According to PBE0@PBE, a film, in (110) orientation, of barium telluride (BaTe) (approximately 10 Å thick, with Pb on the outermost Ba sites) has an electron affinity of 4.1 eV.
According to AM05, the (11$\bar{2}$0) facet of cadmium metaarsenate (CdAs$_{2}$O$_{6}$) (P$\bar{3}$1m) (9.8 Å thin film) has a calculated band gap of 1.4 eV.